Simulation summary

compound	system	method	remark	result
β-phase Si3N4 (0001) surface functionalized with fluorine at 6.0 atoms/nm² and NH at 6.0 groups/nm²	etch step (*N)2(*NH)SiF + HF(g) + HF(g) → (*N)2SiF2···*NH2 + HF(g) (HF adding across the Si-N back bond (to *NH), with a second HF as the proton's relay), supercell cross-section 1.50 nm²	HSE06-D3(BJ)//r2SCAN+rVV10	r2SCAN+rVV10 missed its lab check on barriers; a lower path may exist	intrinsic activation barrier (referenced to the adsorbed reactants) 1.14 eV; transition-state energy minus the sum of the isolated reactant energies 0.49 eV; transition-state energy relative to the adsorbed products 0.51 eV
a-SiO2 (4.1 OH/nm²)	reaction O-H* + AlEt3 → O-AlEt2* + C2H6 (AlEt3 = triethylaluminium), simulation cell cross-section 1.45 nm²	r2SCAN+rVV10	this method missed its lab check on barriers; one patch of a glass that a learned potential made; the slab has a lower form	ΔE‡ (from the adsorbed state) 0.23 eV; transition-state level, with the zero of energy at the separated reactants -1.02 eV
Si(100)-(2×1), with one H on each dimer atom	reaction Si-H* + ZrCl4 → Si-ZrCl3* + HCl (ligand exchange on a hydrogen-ended surface), 1.18 nm² cell	HSE06-D3(BJ)//r2SCAN+rVV10	not checked against measurements	transition-state energy relative to the adsorbed state 1.57 eV; ΔE‡ measured from the infinitely separated reactants 0.87 eV; barrier for the back reaction of the adsorbed products 0.21 eV; overall activation energy, largest rise from any state to a later one, with desorption included 1.78 eV
fluorinated wurtzite ZnO(10-10), with 11.9 F per nm²	ligand transfer F* + In(CH3)3 → CH3* + InF(CH3)2, which hands CH3 to a top Zn atom (originally bonded to 4 F and 1 O), 1.34 nm² cell	RPBE//r2SCAN+rVV10	r2SCAN+rVV10 missed its lab check on barriers; a higher saddle may lie on the way; the barrier may be largely the molecule's release from another site; the surface is metastable, as it has a lower form	ΔE‡ relative to the adsorbed state 0.43 eV; relative energy of the transition state, with the separated reactants as zero 0.71 eV; ETS − E_products(ads) 0.93 eV; overall energy barrier, desorption included (largest energy rise from any state to any later state) 0.71 eV
bare Co(0001) surface	reaction Ru(C6H6)(chd) → C12H13Ru* + H* (by C-H scission; Ru(C6H6)(chd) = (benzene)(1,3-cyclohexadiene)ruthenium), simulation cell cross-section 0.84 nm²	rev-vdW-DF2//r2SCAN+rVV10	r2SCAN+rVV10 missed its lab check on barriers; a higher saddle may lie on the way; crowded by its periodic images; the adsorbed molecule has a nearly broken bond	ΔE‡ (from the adsorbed state) 1.13 eV
bare W(110) surface	reaction Zr(NMe2)4 → Zr(NMe2)3* + NMe2* (Zr(NMe2)4 = tetrakis(dimethylamido)zirconium), simulation cell cross-section 1.13 nm²	optB88-vdW//r2SCAN+rVV10	r2SCAN+rVV10 missed its lab check on barriers; a higher saddle may lie on the way; crowded by its periodic images	ΔE‡ (from the adsorbed state) 0.39 eV; transition-state level, with the zero of energy at the separated reactants -3.12 eV
bare Cu(111) surface	reaction Hthd → thd* + H* (by O-H scission; Hthd = 2,2,6,6-tetramethyl-3,5-heptanedione (enol)), simulation cell cross-section 1.48 nm²	RPBE//r2SCAN+rVV10	r2SCAN+rVV10 missed its lab check on barriers	ΔE‡ (from the adsorbed state) 1.29 eV; transition-state level, with the zero of energy at the separated reactants 2.16 eV
(111) face of TiN with a complete fluorine adlayer in the bulk-continuation nitrogen sites	reaction Ru(tmm)(CO)3 → Ru(tmm)(CO)2* + CO (Ru(tmm)(CO)3 = tricarbonyl(trimethylenemethane)ruthenium), simulation cell cross-section 0.93 nm²	RPBE//r2SCAN+rVV10	r2SCAN+rVV10 missed its lab check on barriers; a higher saddle may lie on the way	ΔE‡ (from the adsorbed state) 2.01 eV; transition-state level, with the zero of energy at the separated reactants 2.29 eV
bare Ru(0001)	reaction Pt(MeCp)Me3 → C9H15Pt* + H* (dissociative adsorption), 1.01 nm² cell	rev-vdW-DF2//r2SCAN+rVV10	r2SCAN+rVV10 missed its lab check on barriers	transition-state energy relative to the adsorbed state 0.17 eV; ΔE‡ measured from the infinitely separated reactants -1.22 eV; backward reaction barrier 0.73 eV; overall energy barrier (largest rise from any state to a later one) 0.17 eV
amorphous MoO3 with 4.1 OH per nm² (a model of molybdenum's native oxide)	reaction O-H* + MoO2Cl2 → O-MoO2Cl* + HCl at a full inhibitor layer of aniline (bound by aniline + OH* → C6H6N* + H2O; 2.7 per nm²), less one molecule per cell,, 1.46 nm² cell	optB88-vdW//r2SCAN+rVV10	not checked against measurements; a structure isn't fully relaxed; from a constrained structure, not a true saddle; one patch of a glass that a learned potential made	ΔE‡ (from the adsorbed state) 0.93 eV
stepped 4H-SiC(0001) surface with bilayer steps, H-terminated except at the reaction site	reaction Al(CH3)3(g) → Al(CH3)2* + CH3* (dissociative adsorption) at two neighbouring atoms of a step's edge (bare C and bare C), periodic surface cell, 2.62 nm²	RPBE//r2SCAN+rVV10	r2SCAN+rVV10 missed its lab check on barriers; a barrierless path may exist; a lower path may exist; a spin crossing wasn't calculated; its electronic state is in doubt	transition-state energy relative to the adsorbed state 1.14 eV; ΔE‡ measured from the infinitely separated reactants 1.34 eV; backward reaction barrier 3.29 eV; overall energy barrier (largest rise from any state to a later one) 1.34 eV
a-HfO2 (6.7 OH/nm²)	reaction Mo(CO)6 → Mo(CO)5* + CO, simulation cell cross-section 1.19 nm²	r2SCAN+rVV10	this method missed its lab check on barriers; one patch of a glass that a learned potential made	ΔE‡ (from the adsorbed state) 1.07 eV; transition-state level, with the zero of energy at the separated reactants 0.32 eV